{"compound": "Cu(111) (clean surface)", "system": "reaction [C4H9S]* + HfCp2Cl2 → Cl* + [C4H9S]Hf(C5H5)2Cl (HfCp2Cl2 = dichlorobis(cyclopentadienyl)hafnium) at a full inhibitor layer of butanethiol (bound by BuSH → C4H9S* + ½ H2; 6.1 per nm²), slab cell with a surface area of 1.48 nm²", "method": "optB88-vdW//r²SCAN+rVV10", "remark": "not checked against measurements; a structure isn't fully relaxed; an inhibitor lifts off the surface, over an unknown barrier; from a constrained structure, not a true saddle; its electronic state is in doubt", "TS energy relative to separated reactants [eV]": 2.05, "activation barrier relative to the adsorbed state [eV]": 2.70}
{"compound": "bare W(110)", "system": "reaction C6H18NSi2* + H2O → SiMe3(NHSiMe3) + OH* at a full inhibitor layer of hexamethyldisilazane (bound by SiMe3(NHSiMe3) → Si2C6H18N* + ½ H2; 2.0 per nm²), 1.48 nm² cell", "method": "optB88-vdW//r²SCAN+rVV10", "remark": "r2SCAN+rVV10 missed its lab check on layers' densities and losses; a higher saddle may lie on the way; some of the layer's molecules broke further as it was packed", "TS energy relative to separated reactants [eV]": 0.03}
{"compound": "bare Ru(0001)", "system": "reaction Ru(acac)2(CO)2 → Ru(acac)2(CO)* + CO* (Ru(acac)2(CO)2 = bis(acetylacetonato)dicarbonylruthenium) at a full inhibitor layer of (dimethylamino)trimethylsilane (bound by SiMe3(NMe2) → SiC5H14N* + ½ H2; 1.9 per nm²), 1.57 nm² cell", "method": "rev-vdW-DF2//r²SCAN+rVV10", "remark": "not checked against measurements; a lower path may exist; the inhibitors move aside, over an unknown barrier; the top may be a constrained point on the way into the layer", "TS energy relative to separated reactants [eV]": 0.18, "transition-state energy difference between the inhibited and uninhibited surfaces (inhibited − uninhibited, each at its best site) [eV]": 3.18}
{"compound": "amorphous SiO2 surface bearing 4.1 OH groups per nm²", "system": "reaction [C5H12O2Si]H* + RuO4 → [C5H12O2Si]ORuO2(OH)* at a full inhibitor layer of trimethoxy(propyl)silane (bound by Si(nPr)(OMe)3 + H* → SiC5H13O2* + CH4O; 2.8 per nm²), less one molecule per cell,, slab cell with a surface area of 1.45 nm²", "method": "HSE06-D3(BJ)//r²SCAN+rVV10", "remark": "not checked against measurements; its electronic state is in doubt; one patch of a glass that a learned potential made; the slab has a lower form", "TS energy relative to separated reactants [eV]": 0.28, "activation barrier relative to the adsorbed state [eV]": 0.97}